DFT results

When a Sc atom occupying a Mo lattice site (Sc<sub>Mo</sub>) (site 2 of 2) in Mo<sub>2</sub>WNbS<sub>8</sub> (space group P3m1) (site fraction 1/6) is calculated with PBE+D3(BJ), the lattice parameter a is 3.224 Å, the unit-cell parameter c is 23.84 Å, the avg. dopant–NN distance (6 neighbors) is 2.522 Å and the ΔV/V (per-atom volumes) is 1.656 %.
We ran DFT (r2SCAN) on Ge<sub>7</sub>Si<sub>5</sub> (space group R3) and found that its lattice parameter a is 6.788 Å and its unit-cell parameter c is 19.43 Å.
We ran DFT (PBEsol) on AlIn<sub>2</sub>SbAs<sub>2</sub> (space group P3m1) and found that its lattice parameter a is 4.303 Å, its unit-cell parameter c is 10.63 Å, its ρ<sub>calc</sub> is 5.147 g/cc, its nearest-neighbor distance averaged over all atoms is 2.611 Å and its average distance from In to its 4 nearest neighbors is 2.673 Å.
When a Zr atom occupying a Sc lattice site (Zr<sub>Sc</sub>) in Al<sub>2</sub>InSc<sub>2</sub>N<sub>5</sub> (space group R-3m) (Zr doping level: 12.5%) is calculated with DFT (PBEsol), the lattice parameter a is 3.087 Å, the unit-cell parameter c is 37.68 Å, the avg. dopant–NN distance (6 neighbors) is 2.211 Å and the ΔV/V (per-atom volumes) is 0.449 %.